Simulation summary

1. reaction Ir(hfac)(CO)2* → Ir(CF3C(O)CC(CF3)O)(CO)2* + H* on Ir(111) precovered with 1.2 hfac per nm², 1.61 nm² cell, hfac: hexafluoroacetylacetonate: harmonic transition-state theory on RPBE//rev-vdW-DF2 (remark: may be too fast, as any rise to the separated fragments isn't counted) log10(kf/s⁻¹) at 200 °C -3.4, log10(kf/s⁻¹) at 300 °C -0.6, log10(kf/s⁻¹) at 400 °C 1.4, log10 of the reactive sticking coefficient at 300 °C, neglecting site blocking by the layer -15.9
2. the reaction CCCHCHCO* → CHCHCC* + CO* on Rh(100): harmonic transition-state theory on rev-vdW-DF2 (remark: this method missed its lab check on barriers) log10(kf/s⁻¹) at 200 °C 8.0, log10(kf/s⁻¹) at 300 °C 9.0, log10(kf/s⁻¹) at 400 °C 9.8, 300 °C reverse rate constant per site at unit coverages, log10(k/s⁻¹) 3.2
3. the reaction CH3CH2OH* → CH3CHOH* + H* on Mo(110) precovered with 1.7 PhEt per nm², 1.75 nm² cell, PhEt: ethylbenzene: harmonic transition-state theory on RPBE//rev-vdW-DF2 (remark: the search may have missed a lower arrangement of the layer; the reactant is unbound in this method, so this means little) log10(kf/s⁻¹) at 200 °C 1.6, log10(kf/s⁻¹) at 300 °C 3.4, log10(kf/s⁻¹) at 400 °C 4.6
4. the reaction Al(N(CH3)2)3F* → Al(N(CH3)2)2F* + N(CH3)2* on Al/Ru-terminated RuAl(110): harmonic transition-state theory on r²SCAN+rVV10//rev-vdW-DF2 (remark: the same calculation in rev-vdW-DF2 missed its lab check on barriers; the slab's lower magnetic state isn't used) log10(kf/s⁻¹) at 200 °C 10.5, log10(kf/s⁻¹) at 300 °C 10.8, log10(kf/s⁻¹) at 400 °C 11.1, 300 °C reverse rate constant per site at unit coverages, log10(k/s⁻¹) 6.1